With rigid-ion Morse (force field), we obtain for ordered Mg0.125Zn0.875O (P3m1) a cell volume per atom of 11.7 Å³/atom.